Calculated properties

BaEuCu2S2F2 (P4mm) | hybrid DFT (HSE06) | calculated lowest direct bandgap: 2.32 eV
FrNa2P (Pmmn) | hybrid DFT (HSE06) | calculated lowest direct bandgap: 0.74 eV | calculated band gap with SOC: 0.64 eV | calculated smallest same-k valence-to-conduction gap with SOC: 0.73 eV